Calculated properties

CsInCl3 in R-3 / r2SCAN+D3(BJ)-ATM / mean electronic dielectric constant ε_∞ 3.637 / n_avg (long-wavelength limit, mean over directions) 1.907
VBiO5 in C2/c, +1.5% biaxial strain in the (001) plane, other dimensions held / r²SCAN (remark: doubtful) / mean electronic dielectric constant ε_∞ 4.592 / n_avg (long-wavelength limit, mean over directions) 2.143
orthorhombic ordered Sc0.5In0.25Ga0.25N in Amm2 / r2SCAN+D3(BJ) / mean electronic dielectric constant ε_∞ 6.207 / n_avg (long-wavelength limit, mean over directions) 2.491
tetragonal Ag2MgO2Se2Sr2 in I4/mmm / AK13 / mean electronic dielectric constant ε_∞ 5.240 / n_avg (long-wavelength limit, mean over directions) 2.289
monoclinic ordered AgAlSe0.5S1.5 in C2 / GGA-PBEsol / mean electronic dielectric constant ε_∞ 6.443 / n_avg (long-wavelength limit, mean over directions) 2.538
trigonal ordered HgBe2S1.5Se1.5 in P3m1 / SOGGA (remark: doubtful) / mean electronic dielectric constant ε_∞ 7.353 / n_avg (long-wavelength limit, mean over directions) 2.712
monoclinic ordered Cd0.5Zn0.5Sn0.5Ge0.5S2 in Pm / r²SCAN (remark: doubtful) / mean electronic dielectric constant ε_∞ 8.135 / n_avg (long-wavelength limit, mean over directions) 2.852
orthorhombic F3IPdRb2 in Amm2 / r²SCAN (remark: doubtful) / mean electronic dielectric constant ε_∞ 3.048 / n_avg (long-wavelength limit, mean over directions) 1.746
rhombohedral Br6Ge2KTl in R3 / GGA-PBEsol (remark: doubtful) / mean electronic dielectric constant ε_∞ 6.418 / n_avg (long-wavelength limit, mean over directions) 2.533
monoclinic AgAu3C4N4S4 in Pm / GGA-PBEsol (remark: doubtful) / mean electronic dielectric constant ε_∞ 5.415 / n_avg (long-wavelength limit, mean over directions) 2.327
AgAsN2 in I-42d / LDA (remark: doubtful) / mean electronic dielectric constant ε_∞ 7.687 / n_avg (long-wavelength limit, mean over directions) 2.772
rhombohedral ordered Mg0.4Hg0.2Zn0.4S in R3m / GGA-PBEsol (remark: doubtful) / mean electronic dielectric constant ε_∞ 5.829 / lattice thermal conductivity (κ_xx + κ_yy + κ_zz)/3 at 300 K 3.526 W/m-K / lattice thermal conductivity perpendicular to the c axis at 300 K 4.934 W/m-K / lattice thermal conductivity κ_L along c at 300 K 0.710 W/m-K / isotopically pure lattice thermal conductivity κ_pure at 300 K, averaged over x, y and z 3.623 W/m-K / n_avg (long-wavelength limit, mean over directions) 2.414
rhombohedral BeKP2Rb3 in R3m / GGA-PBEsol (remark: doubtful) / mean electronic dielectric constant ε_∞ 4.523 / n_avg (long-wavelength limit, mean over directions) 2.127
trigonal Ba2F6Zn in P-3m1 / N12 / mean electronic dielectric constant ε_∞ 2.555 / n_avg (long-wavelength limit, mean over directions) 1.598 / optical anisotropy Δn (n_e − n_o) -0.002
Sn2SeS3 in R-3m, -2.4% biaxial strain in the (0001) plane / GGA-PBEsol (remark: doubtful) / mean electronic dielectric constant ε_∞ 8.248 / n_avg (long-wavelength limit, mean over directions) 2.872
cubic AlCa2NbO6 in Fm-3m / AM05 / mean electronic dielectric constant ε_∞ 4.651 / n_avg (long-wavelength limit, mean over directions) 2.157 / optical anisotropy Δn (n_e − n_o) 0.000
trigonal Al2CaO8Si2 in P-3 / GGA-PBEsol / mean electronic dielectric constant ε_∞ 2.690 / n_avg (long-wavelength limit, mean over directions) 1.640 / optical anisotropy Δn (n_e − n_o) 0.008 [experiment: Al2CaO8Si2 (anorthite, P-1): refractive index 1.59 (at 589 nm, average index), size of the birefringence 0.013 (at 589 nm, approximate value)]
orthorhombic AuLuS3Sr in Cmcm / r²SCAN / mean electronic dielectric constant ε_∞ 6.444 / n_avg (long-wavelength limit, mean over directions) 2.538
monoclinic BiCs2LaSe4 in P2/m / r2SCAN+D4 / mean electronic dielectric constant ε_∞ 6.121 / n_avg (long-wavelength limit, mean over directions) 2.474
BaSrSn2Te4 in P2/m / GGA-PBEsol (remark: doubtful) / mean electronic dielectric constant ε_∞ 11.74 / n_avg (long-wavelength limit, mean over directions) 3.427
orthorhombic Hg2SSe2Zn in Imm2, on the lattice of Cd2ZnSSe2 / HLE16 (remark: doubtful) / mean electronic dielectric constant ε_∞ 7.056 / n_avg (long-wavelength limit, mean over directions) 2.656
triclinic AsBi2InO16Ta4 in P1 / r²SCAN / mean electronic dielectric constant ε_∞ 5.271 / n_avg (long-wavelength limit, mean over directions) 2.296
SrMoO4 in C2/c, on the lattice of HgMoO4 / GGA-PBEsol / mean electronic dielectric constant ε_∞ 4.087 / n_avg (long-wavelength limit, mean over directions) 2.022 [experiment: unstrained SrMoO4 (I41/a): refractive index 1.91 (at 589 nm)]
enargite-type Cu3PS4, -1% biaxial strain in the (010) plane / GGA-PBEsol (remark: doubtful) / mean electronic dielectric constant ε_∞ 10.22 / n_avg (long-wavelength limit, mean over directions) 3.197